1. SnLa (Cmcm): HSE06 calculated E_gap 0.00 eV
2. MnRa2F6 (P-3m1), neutral interstitial H (H_i), 27-atom supercell, elemental reference states: PBEsol E_f 2.64 eV
3. RuTiP (P-62m): r²SCAN+SOC calculated E_gap 0.00 eV; vs lab value: band gap = 0 eV (C22 (Fe2P type), a metal, no gap)
4. ordered Ga0.75Al0.25As0.75Sb0.25 (R3m), substitutional P on the As site (P_As) (site 2 of 3), sublattice concentration 1/12: LDA calculated gap between the highest occupied and lowest unoccupied levels 0.000 eV
5. BaCuBSe3 (C2/m), (100) surface, 10.3 Å film: rev-vdW-DF2 (remark: doubtful: the cells may differ in a second way, such as a distortion that only some of them made, so their differences needn't come from the stated change) ionization potential (IP) 3.75 eV
6. In6Ir4Sr (001) surface (I-42m), t_film = 5.0 Å: MS0 calculated E_gap 0.00 eV
7. Zr3TaN2 (Cmcm), (100) surface, 11.4 Å film: HISS near-Fermi-level density of states (DOS, window half-width ≈ 0.2 eV) 0.451 states/eV per atom
8. Ga2Ta4N (Pbam), neutral Ga vacancy (V_Ga), 28-atom host supercell: r²SCAN+SOC near-Fermi-level density of states (DOS, window half-width ≈ 0.4 eV) 0.440 states/eV per atom
9. La3IrNi2Sn3 (P-62m), (10-10) surface, 12.8 Å film: MACE-MPA-0 (machine-learned potential) surface energy 1.00 J m-2
10. Ga2AlSb3 (Pmm2), neutral Ga-on-Sb antisite (site 1 of 4), 24-atom cell: r2SCAN mean radial displacement of the defect's first coordination shell (positive outward) -0.143 angstrom, largest displacement of a host atom 0.189 angstrom
11. Ga4InPN3Sb (Cm): PBEsol cell volume per atom 16.4 Å³ per atom
12. Al2Ni2Y (I4/mmm): HSE06 near-Fermi-level density of states (DOS, window half-width ≈ 0.4 eV) 0.583 states/eV per atom